V_O in amorphous In-Ga-Zn-O (In:Ga:Zn = 1:3:6 at. ratio) (site mean) was studied in HSE06 (relaxed in HSE06) + transition-state theory with r2SCAN prefactors (remark: a learned potential made the glass; not checked against measurements), where its log10 of the lowest-barrier hop's rate per second (charge +2, the vacancy moves, at 100 °C) equals 3.4, its log10 of the lowest-barrier hop's rate per second (charge +2, the vacancy moves, at 250 °C) equals 6.1 and its log10 of the lowest-barrier hop's rate per second (charge +2, the vacancy moves, at 400 °C) equals 7.7. Within HSE06 + transition-state theory with r2SCAN prefactors, an O vacancy holding two H in amorphous InGaZnO4 of low density (5.24 g/cm³) (mean over sites) (remark: a learned potential made the glass; not checked against measurements) is found to have a log10 of the lowest-barrier hop's rate per second (charge 0, H moves among the metals, at 100 °C) of 2.7, a log10 of the lowest-barrier hop's rate per second (charge 0, H moves among the metals, at 250 °C) of 5.6 and a log10 of the lowest-barrier hop's rate per second (charge 0, H moves among the metals, at 400 °C) of 7.2. H_i in a-In-Ga-Zn-O (In:Ga:Zn = 5:1:6) (site mean) was studied in HSE06 (relaxed in HSE06) + transition-state theory with r2SCAN prefactors (remark: a learned potential made the glass; not checked against measurements), where its log10 of the lowest-barrier hop's rate per second (charge +1, the proton moves to another O, at 100 °C) equals 6.0, its log10 of the lowest-barrier hop's rate per second (charge +1, the proton moves to another O, at 250 °C) equals 8.0 and its log10 of the lowest-barrier hop's rate per second (charge +1, the proton moves to another O, at 400 °C) equals 9.0. Within r2SCAN + transition-state theory, an O vacancy in amorphous In-Ga oxide (In:Ga = 2:1) (mean over sites) (remark: a learned potential made the glass; not checked against measurements) is found to have a log10 of the lowest-barrier hop's rate per second (charge +2, the vacancy moves, at 100 °C) of 6.1, a log10 of the lowest-barrier hop's rate per second (charge +2, the vacancy moves, at 250 °C) of 8.1 and a log10 of the lowest-barrier hop's rate per second (charge +2, the vacancy moves, at 400 °C) of 9.1. H_i in a-Ga2O3 (site mean) was studied in HISS + transition-state theory with r2SCAN prefactors (remark: a learned potential made the glass; not checked against measurements), where its log10 of the lowest-barrier hop's rate per second (charge -1, from H on metal to a hydroxyl, at 100 °C) equals -6.6, its log10 of the lowest-barrier hop's rate per second (charge -1, from H on metal to a hydroxyl, at 250 °C) equals -0.9 and its log10 of the lowest-barrier hop's rate per second (charge -1, from H on metal to a hydroxyl, at 400 °C) equals 2.3. Within r2SCAN + transition-state theory, interstitial H in amorphous In-Ga-Zn oxide (In:Ga:Zn = 1:2:1) (mean over sites) (remark: a learned potential made the glass; not checked against measurements) is found to have a log10 of the lowest-barrier hop's rate per second (charge +1, the proton moves to another O, at 100 °C) of 3.8, a log10 of the lowest-barrier hop's rate per second (charge +1, the proton moves to another O, at 250 °C) of 6.4 and a log10 of the lowest-barrier hop's rate per second (charge +1, the proton moves to another O, at 400 °C) of 7.7. Within HSE06 (relaxed in HSE06) + transition-state theory with r2SCAN prefactors, V_O in amorphous In-Ga-Zn-O (In:Ga:Zn = 1:4:1 at. ratio) (site mean) (remark: a learned potential made the glass; not checked against measurements) is found to have a log10 of the lowest-barrier hop's rate per second (charge +2, the vacancy moves, at 100 °C) of 3.3, a log10 of the lowest-barrier hop's rate per second (charge +2, the vacancy moves, at 250 °C) of 6.1 and a log10 of the lowest-barrier hop's rate per second (charge +2, the vacancy moves, at 400 °C) of 7.8. Within DD-PBE0 + transition-state theory with r2SCAN prefactors, interstitial H in amorphous In-Ga-Zn oxide (In:Ga:Zn = 3:1:1) (mean over sites) (remark: a learned potential made the glass; not checked against measurements; in r2SCAN it would probably ionise first at some sites) is found to have a log10 of the lowest-barrier hop's rate per second (charge -1, H moves among the metals, at 100 °C) of 3.0, a log10 of the lowest-barrier hop's rate per second (charge -1, H moves among the metals, at 250 °C) of 5.6 and a log10 of the lowest-barrier hop's rate per second (charge -1, H moves among the metals, at 400 °C) of 7.3.